r²SCAN predicts that ZrB2 on CdS(10-10) has an interface energy of 0.920 J/m².

r²SCAN+rVV10 with HSE06 band edges gives the Cu2MgSiSe4(010)/MnTe(10-10) interface a valence offset (film less substrate) of 0.0380 eV and a conduction offset (film less substrate) of 1.09 eV.

r²SCAN+rVV10 gives Ni2In3(01-11) with a TbHg(110) overlayer, fit 3 a work of separation of 2.00 J/m², a shortest distance across of 2.54 Å and a contact potential of -0.577 eV.

r²SCAN+rVV10 with HSE06 band edges predicts that 1L-InOBr/1L-HfS2 (remark: this method failed a lab check: barrier for holes) has a hole barrier from the lower sheet into the upper of 1.07 eV.

r²SCAN+rVV10 with HSE06 band edges gives the PbS(100)/PbBrF(001) interface a valence offset (film less substrate) of 3.40 eV and a conduction offset (film less substrate) of 0.582 eV.

r²SCAN+rVV10 with HSE06 band edges gives the Ba3Nb2O8(0001)/GaS(0001) interface a valence offset (film less substrate) of 0.106 eV and a conduction offset (film less substrate) of 4.02 eV.

r²SCAN+rVV10 gives ZrW2(110) with a tetragonal MoO2(100) overlayer a work of separation of 3.39 J/m², a shortest distance across of 1.97 Å and a contact potential of 2.60 eV.

r²SCAN+rVV10 with HSE06 band edges predicts that the LaN(100)/Cu3TaSe4(100) interface has a valence offset (film less substrate) of 1.44 eV and a conduction offset (film less substrate) of -0.314 eV.

r²SCAN+rVV10 with HSE06 band edges predicts that the SrCl2(111)/WSe2(0001) interface has a valence offset (film less substrate) of -2.86 eV and a conduction offset (film less substrate) of 2.37 eV.

r²SCAN gives InAs(110) with a VSi2 overlayer an interface energy of 1.55 J/m².

r²SCAN+rVV10 predicts that P63/mmc Ru(10-11) on C2/c ZnSiO3(110), fit 3 has a shortest distance across of 2.05 Å and an interface dipole of -1.08 eV.

r²SCAN+rVV10 predicts that ZnSb(100) with a HfSe3(101) overlayer has a work of separation of 0.332 J/m², a shortest distance across of 2.44 Å and an interface dipole of 0.489 eV.